First-principles data

## tetragonal Cu$_2$MgPt (P4/mmm)
hybrid DFT (HSE06) results
remark: doubtful: it includes the strain energy of another functional's geometry
E$_{form}$: -0.4 eV per atom

## triclinic Br$_2$ClInTl (P1)
DFT (PBEsol) results
one-third of the trace of the high-frequency dielectric tensor: 5.152
long-wavelength refractive index n$_∞$ averaged over polarisation directions: 2.270

## Ni3Sn-type lanthanum trialuminide (P6$_3$/mmc)
DFT (PBEsol) results
phonon-limited in-plane resistivity ρ$_{ab}$ at 300 K: 41.13 μΩ cm
ρ$_{ph}$(300 K) along c: 13.92 μΩ cm
electron-phonon interaction constant lambda: 0.278
electron mean free path λ (300 K): 9.774 nm

## rhombohedral CSc$_3$ (R$\bar{3}$m)
DFT-LDA results
calculated E$_{gap}$: 0.0 eV

## Ti4GePN2 (P-6m2)
DFT (r2SCAN) results
DOS within ~0.2 eV of E$_F$: 0.423 states/eV per atom

## MgZnCdSeTe2 (C2)
N12-SX results
calculated E$_{gap}$: 2.1 eV

## tetragonal O$_8$ScV$_2$Y (I$\bar{4}$), -0.75% (001) biaxial strain
DD-r2SCANH results
calculated E$_{gap}$: 4.6 eV

## tetragonal Ge$_2$Ru$_2$Y (I4/mmm)
DFT (r2SCAN) results
intrinsic resistivity at 300 K: 20 μΩ cm